Task: estimate the AM05 result for Ge substituting for C (site 3 of 3) in Sn3Si4C3 in P1 (1 in 9) (remark: doubtful: it includes the strain energy of another functional's geometry).
Answer: substitution energy -0.2 eV

Q: What does r²SCAN+rVV10 give for W substituting for Ca in CaYPd4In2 in P-6m2 (1 in 4)?
A: The substitution energy is 3.9 eV.

Q: What does PET-OMat-S (machine-learned potential) give for Ta substituting for Ti in Ti2CrZn in P4/mmm (1 in 16)?
A: The substitution energy is 0.2 eV.

Task: estimate the r²SCAN+rVV10 result for Rh substituting for Hf in HfS3 in P21/m (1 in 8).
Answer: substitution energy 5.7 eV

Task: estimate the r²SCAN+rVV10 result for a rhodium dopant on a gold site (RhAu) in tetragonal TiAu2 in I4/mmm, no. 139 (substituted fraction x = 1/18) (remark: doubtful: it includes the strain energy of another functional's geometry).
Answer: substitution energy -0.7 eV

Q: What does r²SCAN+rVV10 give for Ge substituting for O in Ca4IrO6 in R-3c (1 in 24) (remark: doubtful: it includes the strain energy of another functional's geometry)?
A: The substitution energy is 5.7 eV.

Q: What does PBEsol give for Mn substituting for Si in NiSi2 in Fm-3m (1 in 16)?
A: The substitution energy is 0.4 eV.

Task: estimate the HSE06 result for an yttrium dopant on a lanthanum site (YLa) in monoclinic LaAl3O6 in C2/c, no. 15 (substituted fraction x = 1/4).
Answer: substitution energy 0.1 eV

Q: What does r²SCAN+rVV10 give for a lead dopant on a scandium site (PbSc) (3-fold site) in rhombohedral Sc2Ge3S3Te3 in R3m, no. 160 (substituted fraction x = 1/6)?
A: The substitution energy is 2.8 eV.

Task: estimate the r²SCAN+rVV10 result for a lead dopant on an indium site (PbIn) in tetragonal Zr3ZnIn2 in P4/mmm, no. 123 (substituted fraction x = 1/18).
Answer: substitution energy 0.4 eV

Task: estimate the r²SCAN+D3(BJ) result for Cl substituting for S (site 3 of 5) in Zr2Sn3S5Se5 in P3m1 (1 in 15).
Answer: substitution energy -0.2 eV

Task: estimate the HSE06 result for a gold dopant on a nickel site (AuNi) in orthorhombic Zr3CoNiSi3 in Amm2, no. 38 (substituted fraction x = 1/6).
Answer: substitution energy 1.0 eV